{"compound": "Mn₃Ga", "space_group": "Pm-3m", "method": "r2SCAN", "remark": "the magnetic order is undecided", "largest atomic moment [μB]": 3.63, "magnetisation [T]": 0.00, "size of the spin polarisation at Fermi level [%]": 0.00, "lead of parallel spins over the best other order [meV per magnetic atom]": -69, "lab value": "Mn3Ga (D0_22, I4/mmm): ordered moment = 3.29 μB (for Mn, 2b site, total magnitude, tilted 21 deg from c-axis, neutron diffraction), saturation magnetisation = 0.23 T (298 K)"}
{"compound": "Ti₂MoMn", "space_group": "Fm-3m", "method": "r2SCAN", "largest atomic moment [μB]": 3.36, "magnetisation [T]": 0.00, "size of the spin polarisation at Fermi level [%]": 0.00, "lead of parallel spins over the best other order [meV per magnetic atom]": -106}
{"compound": "Mn₃ZrS₅", "space_group": "C2/m", "method": "r²SCAN+rVV10", "largest atomic moment [μB]": 4.26, "magnetisation [T]": 0.00, "lead of parallel spins over the best other order [meV per magnetic atom]": -86}
{"compound": "Mn3FeTe6", "space_group": "P-31c", "method": "r2SCAN", "largest atomic moment [μB]": 4.07, "magnetisation [T]": 0.32, "size of the spin polarisation at Fermi level [%]": 76, "lead of parallel spins over the best other order [meV per magnetic atom]": -42}
{"compound": "Ba₃Sb₂P₄", "space_group": "P4/mmm", "method": "r2SCAN", "largest atomic moment [μB]": 0.20, "magnetisation [T]": 0.00, "size of the spin polarisation at Fermi level [%]": 0.00, "lead of parallel spins over the best other order [meV per magnetic atom]": -30}
{"compound": "FrFe₂Cl₇", "space_group": "Pnma", "method": "r²SCAN+U", "largest atomic moment [μB]": 3.97, "magnetisation [T]": 0.00, "lead of parallel spins over the best other order [meV per magnetic atom]": -20}
{"compound": "NbCrSn₄", "space_group": "F222", "method": "PBEsol", "largest atomic moment [μB]": 1.41, "magnetisation [T]": 0.00, "size of the spin polarisation at Fermi level [%]": 0.00, "lead of parallel spins over the best other order [meV per magnetic atom]": -20}
{"compound": "V₁₁Mn₈Al₅", "space_group": "C2/m", "method": "PBEsol", "largest atomic moment [μB]": 1.08, "magnetisation [T]": 0.22, "size of the spin polarisation at Fermi level [%]": 38}
{"compound": "Nb₃Fe₂CoC", "space_group": "Fd-3m", "method": "r2SCAN", "largest atomic moment [μB]": 2.88, "magnetisation [T]": 0.82, "size of the spin polarisation at Fermi level [%]": 29, "lead of parallel spins over the best other order [meV per magnetic atom]": 154}
{"compound": "Gd₂Zn₂O₅", "space_group": "Pbcn", "method": "r2SCAN", "largest atomic moment [μB]": 6.82, "magnetisation [T]": 0.00, "lead of parallel spins over the best other order [meV per magnetic atom]": -4}
{"compound": "Cu₃Pd(P₂O₇)₂", "space_group": "P-1", "method": "r²SCAN+rVV10", "remark": "the magnetic order is undecided", "largest atomic moment [μB]": 0.71, "magnetisation [T]": 0.05, "lead of parallel spins over the best other order [meV per magnetic atom]": -12}
{"compound": "Fe2Ir3", "space_group": "R-3m", "method": "r2SCAN", "largest atomic moment [μB]": 3.08, "magnetisation [T]": 0.00, "size of the spin polarisation at Fermi level [%]": 0.00, "lead of parallel spins over the best other order [meV per magnetic atom]": -61}
{"compound": "MnTh2N3", "space_group": "Immm", "method": "r2SCAN", "largest atomic moment [μB]": 2.39, "magnetisation [T]": 0.00, "size of the spin polarisation at Fermi level [%]": 0.00, "lead of parallel spins over the best other order [meV per magnetic atom]": -75}
{"compound": "Ca7Ni20H23", "space_group": "Cmmm", "method": "r2SCAN", "remark": "the magnetic order is undecided", "largest atomic moment [μB]": 0.85, "magnetisation [T]": 0.26, "size of the spin polarisation at Fermi level [%]": 48, "lead of parallel spins over the best other order [meV per magnetic atom]": 20}
{"compound": "Li₉ZnFe₁₀Se₁₂S₈", "space_group": "I-4", "method": "r²SCAN+rVV10", "largest atomic moment [μB]": 3.45, "magnetisation [T]": 0.01, "size of the spin polarisation at Fermi level [%]": 57, "lead of parallel spins over the best other order [meV per magnetic atom]": -400}
{"compound": "FeRuO₄", "space_group": "P2/c", "method": "r²SCAN+U", "largest atomic moment [μB]": 3.87, "magnetisation [T]": 0.38}
{"compound": "TiAu₆", "space_group": "C2/m", "method": "r2SCAN", "largest atomic moment [μB]": 0.59, "magnetisation [T]": 0.00, "size of the spin polarisation at Fermi level [%]": 0.00, "lead of parallel spins over the best other order [meV per magnetic atom]": -6}
{"compound": "Hf₃Fe₆H₈", "space_group": "I4₁/a", "method": "PBEsol", "largest atomic moment [μB]": 1.59, "magnetisation [T]": 0.00, "size of the spin polarisation at Fermi level [%]": 0.00, "lead of parallel spins over the best other order [meV per magnetic atom]": -11}
{"compound": "Zn₂PdIrS₅", "space_group": "Pm", "method": "r²SCAN+rVV10", "remark": "the magnetic order is undecided", "largest atomic moment [μB]": 0.19, "magnetisation [T]": 0.00, "size of the spin polarisation at Fermi level [%]": 0.00, "lead of parallel spins over the best other order [meV per magnetic atom]": -2}
{"compound": "CaFeMoO₄", "space_group": "Pmc2₁", "method": "r²SCAN+U", "largest atomic moment [μB]": 3.96, "magnetisation [T]": 0.00, "lead of parallel spins over the best other order [meV per magnetic atom]": -135}
{"compound": "perovskite CdVO3", "space_group": "Pnma", "method": "r²SCAN+U", "largest atomic moment [μB]": 0.79, "magnetisation [T]": 0.00, "lead of parallel spins over the best other order [meV per magnetic atom]": -19}
{"compound": "Ni₂Pt₃", "space_group": "I4/mmm", "method": "r2SCAN", "largest atomic moment [μB]": 1.02, "magnetisation [T]": 0.51, "size of the spin polarisation at Fermi level [%]": 59, "lead of parallel spins over the best other order [meV per magnetic atom]": 13}
{"compound": "Ni2MnGeO6", "space_group": "R-3", "method": "r²SCAN+U", "largest atomic moment [μB]": 2.57, "magnetisation [T]": 0.00, "lead of parallel spins over the best other order [meV per magnetic atom]": -44}
{"compound": "Zr₃Cu₅", "space_group": "P4/mmm", "method": "r2SCAN", "remark": "the magnetic order is undecided", "largest atomic moment [μB]": 0.23, "magnetisation [T]": 0.00, "size of the spin polarisation at Fermi level [%]": 0.00, "lead of parallel spins over the best other order [meV per magnetic atom]": -2}